Calculations on Si on Al's site in a stack of amorphous Al2O3 between TiN(001) electrodes with 5.2 more O per nm² (2.2 Å from the electrode's outer plane at interface 1, at a site bonded to 1 N + 5 O, 8.6×10¹³ per cm²) with r2SCAN meta-GGA (remark: one site in one model; not checked against measurements) yield a formation energy at the electrode's Fermi level (against Si and fcc Al) of 1.58 eV.
Calculations on oxygen vacancy in a metal-insulator-metal structure with amorphous HfO2 and Pt(111) electrodes (7.9 angstrom from the electrode's outer atomic plane at interface no. 2, inside non-crystalline HfO2, bonding partners 3 Hf, 9.9×10¹³ per square centimetre) with HSE06 hybrid DFT (remark: one site in one model; includes a wider rearrangement of the stack; a lone defect's would differ; run without spin; not checked against measurements) yield an E_f at the electrode's EF (O2 molecule reference) of 3.40 eV, an O scavenging energy, site to electrode interstitial (negative if favorable) of 4.36 eV and an energy change on moving this site's O atom to the closer interface (negative if energetically favorable) of 2.21 eV.
Calculations on an O vacancy in a stack of orthorhombic Hf0.5Zr0.5O2 between W(001) electrodes (1.9 Å from the electrode's outer plane at interface 2, at a site bonded to 1 W + 2 Zr, 7.5×10¹³ per cm²) with r2SCAN meta-GGA (remark: one site in one model; not checked against measurements) yield an E_f at the electrode's EF (O2 molecule reference) of 5.50 eV, an O scavenging energy, site to electrode interstitial (negative if favorable) of 5.11 eV and an energy change on moving this site's O atom to the closer interface (negative if energetically favorable) of 0.51 eV.
With r2SCAN meta-GGA, we obtain for an O vacancy in a stack of amorphous HfO2 between TiN(111) electrodes with 5.2 more O per nm² (5.5 Å from the electrode's outer plane at interface 1, in the amorphous HfO2, at a site bonded to 4 Hf, 8.6×10¹³ per cm²) (remark: one site in one model; includes a wider rearrangement of the stack; not checked against measurements) an E_f at the electrode's EF (O2 molecule reference) of 5.44 eV, an O scavenging energy, site to electrode interstitial (negative if favorable) of 6.53 eV, an E_scav(O), this site → pre-existing V_N in the electrode (negative = exothermic) of 0.55 eV and an energy change on moving this site's O atom to the closer interface (negative if energetically favorable) of -0.31 eV.
Calculations on interstitial H in a stack of orthorhombic Hf0.5Zr0.5O2 between TiN(111) electrodes with 5.6 more O per nm² (distance to the outermost electrode plane 2.2 Å, interface 2, sheet density 6.3×10¹³ cm⁻²) with r2SCAN meta-GGA (remark: one site in one model; not checked against measurements) yield an E_f at the electrode's EF (H2 molecule reference) of 0.42 eV.
Calculations on oxygen vacancy in a metal-insulator-metal structure with amorphous Al2O3 and Mo(110) electrodes (8.9 angstrom from the electrode's outer atomic plane at interface no. 1, inside non-crystalline Al2O3, bonding partners 3 Al, 8.9×10¹³ per square centimetre) with LAK (remark: one site in one model; not checked against measurements) yield an E_f at the electrode's EF (O2 molecule reference) of 6.71 eV, an O scavenging energy, site to electrode interstitial (negative if favorable) of 6.04 eV and an energy change on moving this site's O atom to the closer interface (negative if energetically favorable) of 2.32 eV.
With DFT (PBEsol), we obtain for an N vacancy in a stack of amorphous ZrO2 between TiN(001) electrodes with 5.2 more O per nm² (in the electrode's outer plane at interface 1, at a site bonded to 5 Ti, 8.6×10¹³ per cm²) (remark: one site in one model; the defect moves or rebonds away from this site; includes another atom's leaving its site; includes a wider rearrangement of the stack; not checked against measurements) an E_f at the electrode's EF (N2 molecule reference) of -1.10 eV.
Calculations on H at O's lattice site in an m-HfO2(001) stack between Ti3AlC(001) electrodes (distance to the outermost electrode plane 1.6 Å, interface 1, neighbours: 2 Hf, 1 Ti, sheet density 7.5×10¹³ cm⁻²) with r2SCAN meta-GGA (remark: one site in one model; far spins add noise; not checked against measurements) yield an E_form (EF = electrode Fermi level, μ referenced to molecular H2 and O2) of 4.65 eV.
With LAK, we obtain for Y on Hf's site in a stack of amorphous HfO2 between Ru(0001) electrodes (distance to the outermost electrode plane 2.7 Å, interface 1, neighbours: 5 O, 3 Ru, sheet density 10.5×10¹³ cm⁻²) (remark: one site in one model; far spins add noise; not checked against measurements) a formation energy at the electrode's Fermi level (against hcp Y and hcp Hf) of -0.14 eV.
With LAK, we obtain for the Al_Hf defect in a Mo(110)/monoclinic HfO2(010)/Mo(110) capacitor (O excess of 5.6 nm⁻²) (in monoclinic HfO2, 3.3 Å from the outermost electrode layer at interface 1, site with 7 O nearest neighbours, areal density 9.4×10¹³ cm⁻²) (remark: one site in one model; includes another atom's leaving its site; not checked against measurements) a ΔEf at the electrode EF, fcc Al and hcp Hf as chemical-potential references of 1.89 eV.
With DFT (PBEsol), we obtain for an nitrogen vacancy in a TaN(001)/a-HfO2/TaN(001) electrode stack (electrode site coordinated to 6 Ta, 4.5 Å in from interface 1, density per area 8.0×10¹³ cm⁻²) (remark: one site in one model; not checked against measurements) an E_f at the electrode's EF (N2 molecule reference) of 1.42 eV.
Calculations on Si substituting for Mo in an amorphous SiO2 capacitor with Mo(110) electrodes and 1.8 additional O atoms per nm² (electrode plane in contact with the oxide, interface 1, first shell of 6 Mo + 2 O, defect coverage 8.9×10¹³ cm⁻²) with LAK (remark: one site in one model; includes another atom's leaving its site; includes a wider rearrangement of the stack; not checked against measurements) yield a formation energy at the electrode's Fermi level (against Si and bcc Mo) of -1.46 eV.